Calculated properties

- SiO2 in P-3m1: AFQMC cohesive energy 6.157 eV/atom [measured: SiO2 (quartz, P3121): cohesive energy = 6.45 eV per atom (298 K)]
- Cs₂H₂SSe in Pm: AFQMC cohesive energy 2.878 eV/atom